Calculated properties

1. a-Ga-Zn-O (cation ratio Ga:Zn = 5:1), Ga atom (bonded to 4 O at 1.84 to 1.96 Å), quenched structure 4, no defects: r²SCAN with semicore states (remark: such values missed their lab check; a learned potential made the glass) quadrupole coupling C_Q of ⁷¹Ga 33.8 MHz
2. amorphous Ga-Zn oxide (Ga:Zn = 2:1), Ga atom (bonded to 4 O; 2.50 Å from the defect) at an O vacancy holding one H (charge -1; as H on metal; the missing O was bonded to 2 Ga and 1 Zn; nearest metals Ga at 1.7 Å, Zn at 2.0 Å, Ga at 2.5 Å, Zn at 3.0 Å and Ga at 3.1 Å): HSE06 on r²SCAN geometries (remark: such values missed their lab check; a learned potential made the glass; metals trap two of the electrons) quadrupole coupling C_Q of ⁷¹Ga 32.0 MHz
3. amorphous oxide with a metal composition of In:Ga:Zn = 1:4:1, Ga atom (bonded to 4 O at 1.82 to 1.87 Å), quenched structure 7, no defects: r²SCAN with semicore states (remark: such values missed their lab check; a learned potential made the glass) quadrupole coupling C_Q of ⁷¹Ga -4.8 MHz
4. a-In-Ga-O (cation ratio In:Ga = 1:2), Ga atom (bonded to 5 O; 3.01 Å from the defect) at interstitial H (charge -1; as H on metal; nearest metals In at 1.8 Å, In at 1.9 Å, Ga at 2.6 Å, Ga at 3.0 Å and Ga at 3.1 Å): DFT (r2SCAN) (remark: such values missed their lab check; a learned potential made the glass; usually not the lowest form at this charge; includes a lasting rearrangement of the glass) quadrupole coupling C_Q of ⁷¹Ga 7.4 MHz, field-gradient asymmetry η 0.69
5. a-In-Ga-O (cation ratio In:Ga = 1:5), Ga atom (bonded to 4 O; 3.50 Å from the defect) at an O vacancy holding one H (charge -1; as H on metal; the missing O was bonded to 3 Ga; nearest metals Ga at 1.8 Å, Ga at 1.8 Å, Ga at 2.6 Å, Ga at 3.4 Å and Ga at 3.5 Å): LAK on r²SCAN geometries (remark: such values missed their lab check; a learned potential made the glass; metals trap two of the electrons, and in HSE06 such forms are almost never as stable as charge +1; includes a lasting rearrangement of the glass) quadrupole coupling C_Q of ⁷¹Ga 18.4 MHz